{"formula": "TaCu26", "sg": "#225", "xc": "r2SCAN", "calculated energy gap [eV]": 0.0}